With r²SCAN+rVV10, we obtain for a single antimony atom on the (110) face of molybdenum (remark: not checked against measurements) an adatom adsorption energy, E$_{ads}$ = E(slab+atom) − E(slab) − E(atom) of -4.870 eV. With optB88-vdW//rev-vdW-DF2, we obtain for CH3N adsorbed on Si-terminated ZrSi2(021) (axes c < a < b) (remark: the same calculation in rev-vdW-DF2 missed its lab check) a formation energy E$_f$ with respect to gaseous CH$_4$, NH$_3$ and H$_2$ of -0.24 eV. With r²SCAN+rVV10, we obtain for the etch step *WO + *O → WO2(g) (the W is an adatom, and takes O from the terrace) on W(110) with a terrace O density of 8.0 per nm² (1.13 nm² cell) a ΔZPE of the barrier of -0.01 eV and a ΔZPE of reaction with the products at infinite separation of -0.03 eV. With r²SCAN with spin–orbit coupling + a Boltzmann size-effect model, we obtain for B2 rhodium aluminide (averaged over orientations, single crystal with fully diffuse surfaces) (remark: not checked against measurements; its bulk resistivity comes from a calculation that missed its lab check) an electrical resistivity as a 5 nm thin film at 295 K of 19.8 micro-ohm cm, an electrical resistivity as a 10 nm thin film at 295 K of 13.0 micro-ohm cm, an electrical resistivity as a 20 nm thin film at 295 K of 9.04 micro-ohm cm and an electrical resistivity as a 50 nm thin film at 295 K of 6.30 micro-ohm cm. Calculations on the reaction O-H* + Ru(tmm)(CO)3 → O-Ru(CO)3(tmm·H)* (Ru(tmm)(CO)3 = tricarbonyl(trimethylenemethane)ruthenium) at a full inhibitor layer of bis(dimethylamino)dimethylsilane (bound by SiMe2(NMe2)2 + H* → SiC4H12N* + C2H7N; 2.0 per nm²), less one molecule per cell, on β-Si$_3$N$_4$(0001) surface with OH and NH densities of 6.0 and 6.0 nm⁻², respectively (1.50 nm² cell, gas at 10 Pa) with transition-state theory on HSE06-D3(BJ)//r²SCAN+rVV10 (remark: not checked against measurements; the product can fall back, so it assumes a further step that takes 1 s; the slab has a lower form; with estimated vibrations) yield a log10 of the net rate per site in s⁻¹ at 150 °C, for this reaction in the absence of competing ones of -10.2, a log10 of the net rate per site in s⁻¹ at 250 °C, for this reaction in the absence of competing ones of -10.8 and a log10 of the net rate per site in s⁻¹ at 350 °C, for this reaction in the absence of competing ones of -11.4. With CCSD(T) with measured sublimation enthalpies and rev-vdW-DF2's formation energy of the solid, we obtain for the reaction TiBr$_4$(gas) + 2 SiH$_4$(gas) ⟶ TiSi$_2$(solid) + 2 H$_2$(gas) + 4 HBr(gas) an enthalpy of reaction at 298 K of 2.10 eV. Calculations on the reaction CH3Cl* → CH3* + Cl* on Si-terminated TaSi2(10-12) with harmonic transition-state theory on rev-vdW-DF2 (remark: this method missed its lab check on barriers; a structure isn't fully relaxed) yield a log10 k$_f$(200 °C) in s⁻¹ of 6.7, a log10 k$_f$(300 °C) in s⁻¹ of 8.0, a log10 k$_f$(400 °C) in s⁻¹ of 8.8, a log10 of the backward rate constant in site⁻¹ s⁻¹ at 300 °C and unit coverages of -7.4 and a log10 of the reactive sticking coefficient at 300 °C of -4.8. With r²SCAN+rVV10, we obtain for the polar Pca2₁ phase of HfO$_2$ with 3.12 cat.% La and F on 1.56% of anion sites (stress-free, one quasi-random Hf31LaO63F cell) a unit-cell volume per cation site of 33.51 Å3 and a ⟨δ$_{polar}$⟩ of the anions from fluorite sites of 0.287 Å. Calculations on the gas-phase reaction [ZnFCl]2 → 2 ZnFCl with a collision-limit estimate on PBE0-D3(BJ) (remark: not checked against measurements) yield a log10 of an upper bound on the high-pressure rate constant in s⁻¹ at 200 °C of 3.4, a log10 of an upper bound on the high-pressure rate constant in s⁻¹ at 300 °C of 5.8 and a log10 of an upper bound on the high-pressure rate constant in s⁻¹ at 400 °C of 7.6. Calculations on α-PbO$_2$-phase TiO$_2$ with 1 Gd on the Ti sublattice and 1 F on the O sublattice per 8-f.u. supercell (lowest arrangement found, stress-free) with r²SCAN+rVV10 (remark: this method missed its lab check; the α-PbO2-type cell is partly reconstructed; these methods wrongly put other TiO2 phases below rutile; the α-PbO2-type cell's phonons weren't tested) yield an energy relative to rutile of -58.0 meV per formula unit. Calculations on a free-standing 0.48 nm diameter [110] nanowire of Cu [Fm-3m] (4 atoms per repeat) with r2SCAN yield an average change in bond distances from the unrelaxed bulk cut to the optimized geometry of -2.5 % and a largest center-to-center distance between atoms across the nanowire of 3.2 Å. Calculations on the gas-phase dissociative ionization e⁻ + RuCpMe(CO) → RuMe(CO)⁺ + Cp + 2 e⁻ with r²SCAN-D4//ωB97X-D3(BJ) (remark: not checked against measurements) yield a thermochemical onset at 0 K of 11.18 eV. Calculations on HN(CH$_3$)$_2$_ad on N-term. ε-TaN(10$\bar{1}$1) with r²SCAN+rVV10//rev-vdW-DF2 (remark: the same calculation in rev-vdW-DF2 missed its lab check on binding energies) yield a ΔG$_{ads}$ (harmonic approximation, 200 °C, 10 Pa) of -0.79 eV, a ΔG$_{ads}$ (harmonic approximation, 300 °C, 10 Pa) of -0.54 eV and a ΔG$_{ads}$ (harmonic approximation, 400 °C, 10 Pa) of -0.29 eV. Calculations on the loss of one H atom from adsorbed AlHCl to the Rh(111) surface, leaving AlCl* and H* with harmonic transition-state theory on optB88-vdW//rev-vdW-DF2 (remark: the same calculation in rev-vdW-DF2 missed its lab check on barriers) yield a log10 of the backward rate constant in site⁻¹ s⁻¹ at 300 °C and unit coverages of 12.7. Calculations on an O atom (bonded to 2 In, 1 Ga and 1 Zn; 3.75 Å from the defect) at interstitial H (charge -1; as a hydroxyl; nearest metals Zn at 2.5 Å, Zn at 2.5 Å, Zn at 2.5 Å, Ga at 3.2 Å and Ga at 3.2 Å) in non-crystalline In–Ga–Zn oxide with [In]:[Ga]:[Zn] = 1:2:1 with HSE06 on r²SCAN geometries (remark: such values missed their lab check; a learned potential made the glass; metals trap two of the electrons, and in HSE06 such forms are almost never as stable as charge +1; includes a lasting rearrangement of the glass) yield a ¹⁷O NMR quadrupolar coupling parameter C_Q of 2.37 MHz. Calculations on the etch step Br2(g) → Br (on 1 Mg) + Br (on 1 O) (Br2 breaking its Br-Br bond) on adsorbate-free MgO(100) (1.41 nm² cell) with RPBE//r²SCAN+rVV10 (remark: not checked against measurements) yield an energy barrier from the adsorbed reactants to the transition state of 1.28 eV, an energy of the transition state with respect to the infinitely separated reactants of 0.88 eV and an overall forward barrier (maximum energy rise between any two states in reaction order) of 1.28 eV. Calculations on gaseous TiCl2(OEt) (name: dichloro(ethoxo)titanium) with ωB97M-V//ωB97X-D3(BJ) yield a change in cation energy upon geometry optimization from the neutral structure of -0.34 eV. With r²SCAN+rVV10, we obtain for GaN(0001), with NH2 on three in four of the top Ga atoms and NH3 on the rest (remark: the slab has an unscreened polarization field; a thin slab's edges, which may be those of its other face) a valence band maximum relative to vacuum of -5.29 eV and an energy of the bottom of the conduction band, with the vacuum level as zero of -2.61 eV. Calculations on the [Co(H$_2$O$_2$)(O$_2$)(H$_2$O)$_4$]⁺ cation in water (octahedral, quintet, ligand bound by 1 O and 1 OH, protonated at O and coordinated O; ligand, in any protonation state: peroxide) with ωB97M-V/SMD//B3LYP-D4 with no outer waters (remark: a ligand is largely a radical, so the oxidation state is only formal) yield a Wiberg index of the cobalt–oxygen bond to the ligand of 0.22, a Wiberg bond order from Co to the ligand's OH of 0.16, a smallest Co–O(water) Wiberg bond index (WBI) of 0.14 and a highest WBI among the Co–H2O bonds of 0.17. With LAK on r²SCAN geometries, we obtain for P-substituted SnO$_2$ (P42/mnm, Sn-site dopant fraction x = 4.17%, N_P = 1.1×10²¹ cm⁻³) (periodic array of neutral dopants, at the undoped r2SCAN lattice, no spin-orbit coupling) (remark: the same calculation in HSE06 missed its lab check) a computed host band gap change from the same number of free electrons alone (jellium countercharge, no dopant atoms) of -0.002 eV, an optical gap widening in a charged cell of the undoped host with as many extra electrons and a uniform positive background of 1.446 eV, an optical effective mass m*$_{opt}$ of the dopant-free host with as many extra electrons and a uniform neutralizing background of 0.407 m_e and an unscreened plasma frequency of the undoped host with the same number of electrons in a jellium background of 1.97 eV. With ωB97X-D3(BJ), we obtain for the reactant complex of the gas-phase oxygen transfer Ir(MeCp) + N2O → IrO(MeCp) + N2 (triplet) a spin density summed over the first reactant's atoms of 0.98. With LAK on r²SCAN geometries, we obtain for F-43m 3C-SiC with 1.56% Ga occupancy of the C site (7.6×10²⁰ cm⁻³) (periodic array of neutral dopants, at the undoped r2SCAN lattice, no spin-orbit coupling) (remark: not checked against measurements) a computed E$_g$(doped) − E$_g$(undoped), taken between host-like band edges of 0.118 eV. With optB88-vdW//rev-vdW-DF2, we obtain for atomic I adsorbed on Al-terminated RuAl(100) (remark: the same calculation in rev-vdW-DF2 missed its lab check) an adsorption energy, with more negative values meaning stronger binding of -3.16 eV and a formation energy relative to HI(g) and H$_2$(g) of -2.08 eV. Calculations on a Zr atom (in C6H18N3Zr; bonded to 3 N, and to Si of the surface) of the adsorbed product of the step Si-H* + Zr(NMe2)4 → Si-Zr(NMe2)3* + HNMe2 on (2×1)-reconstructed Si(100) surface with each dimer atom capped by one H (coverage 0.85 per nm²) with r²SCAN+rVV10 (remark: the product may have lower forms) yield a shortest Zr–N bond of 2.02 Å, a maximum Zr–N bond length of 2.03 Å, an adsorbate–surface Zr–Si bond length of 2.82 Å and a z coordinate relative to the highest non-hydrogen atom of the slab without adsorbate of 2.9 Å. With ωB97X-D3(BJ), we obtain for gaseous Ta(tBu)Cl4⁺ (doublet, cation of: (tert-butyl)tetrachlorotantalum) a Ta–C interatomic distance (central atom to ligand) of 2.834 Å, a Ta–Cl interatomic distance (central atom to ligand) of 2.226 Å, a smallest C–Ta–Cl valence angle of 81 deg, a largest C–Ta–Cl bond angle of 180 deg, a minimum Cl-Ta-Cl angle of 98 deg and a largest angle subtended at Ta by two Cl atoms of 118 deg. With r2SCAN, we obtain for calcium-doped tetragonal Hf$_{0.5}$Zr$_{0.5}$O$_2$ (P42/nmc), 3.12% of cation sites, with O vacancies on 1.56% (compensating) plus 3.12% (uncompensated) of O sites (stress-free, one quasi-random Zr16Hf15CaO61 cell) (remark: not checked against measurements; the tetragonal cell is distorted, and is tetragonal only on average; the atoms moved further after the cell was relaxed, which leaves some stress) a mean electronic dielectric constant of 5.22. Calculations on an O atom (bonded to 2 In, 1 Ga and 1 Zn; to 1 In, 1 Ga and 1 Zn without the defect; 3.54 Å from the defect) at interstitial H (charge -1; as a hydroxyl; nearest metals Ga at 2.4 Å, In at 2.5 Å, In at 2.7 Å, In at 2.9 Å and In at 3.1 Å) in amorphous InGaZnO4 with r2SCAN (remark: such values missed their lab check; a learned potential made the glass; metals trap two of the electrons, and in HSE06 such forms are almost never as stable as charge +1; includes a lasting rearrangement of the glass; the sign means little, as η is near 1) yield a ¹⁷O NMR quadrupolar coupling parameter C_Q of -3.12 MHz and an asymmetry parameter η of the electric field gradient tensor of 0.92. With r²SCAN+rVV10, we obtain for hexafluorobutadiene adsorbed on hydroxylated wurtzite ZnO(10-10), with 3.0 terminal OH, 3.0 bridging OH and 3.0 H2O per nm² (coverage 0.75 per nm², reacted: C4HOF6 (with OH from the surface, on Zn)) (remark: not checked against measurements; other products may be lower) an energy change on reactive adsorption of the gas-phase molecule (negative if exothermic) of -1.30 eV. Calculations on the gas-phase silylation ScCl3 + SiHCl3 → Sc(SiCl3)Cl2 + HCl with collision-limit rate theory on PW6B95-D3(BJ)//ωB97X-D3(BJ) (remark: not checked against measurements; no saddle was found, and the real rate may be far lower; a second search found a slower path, over a saddle) yield a common logarithm of an upper bound on the second-order rate coefficient in cm³ molecule⁻¹ s⁻¹ at 100 °C in the infinite-pressure limit of -29.5, a common logarithm of an upper bound on the second-order rate coefficient in cm³ molecule⁻¹ s⁻¹ at 200 °C in the infinite-pressure limit of -25.4, a common logarithm of an upper bound on the second-order rate coefficient in cm³ molecule⁻¹ s⁻¹ at 300 °C in the infinite-pressure limit of -22.7 and a common logarithm of an upper bound on the second-order rate coefficient in cm³ molecule⁻¹ s⁻¹ at 400 °C in the infinite-pressure limit of -20.8. Calculations on a surface Si atom (bonded to 3 O, and to C of the adsorbate; 1.6 Å below the adsorbate-free surface's top heavy atom) beside reacted C2H2 (turned into C2H3O (with OH from the slab, on Si)) on α-cristobalite SiO2(101) with 4.9 single silanols per nm² (coverage 0.61 per nm²) with r²SCAN+rVV10 (remark: other products may be lower) yield a shortest Si–O bond of 1.62 Å, a maximum Si–O bond length of 1.63 Å and a Si–C(ads) bond length of 1.83 Å. With a collision-limit estimate on CCSD(T)//PBE0-D3(BJ), we obtain for the gas-phase reaction LaCp2(NEtMe) → LaCp2 + NEtMe (remark: not checked against measurements; a large T1 diagnostic) a log10 of an upper bound on the high-pressure rate constant in s⁻¹ at 200 °C of -19.2, a log10 of an upper bound on the high-pressure rate constant in s⁻¹ at 300 °C of -12.5 and a log10 of an upper bound on the high-pressure rate constant in s⁻¹ at 400 °C of -7.8. Calculations on an As-on-Al antisite defect in zincblende aluminium arsenide (in its lowest form at each charge) with DD-r²SCAN (remark: not checked against measurements) yield a (1+/2+) double donor level above the valence band of 0.72 eV, a shift per unit pressure of the (+2/+1) defect level measured from the valence band edge, E$_T$ − E$_V$ of 20 meV/GPa and a pressure coefficient of the energy separation from the (+2/+1) level up to the CBM of -38 meV/GPa.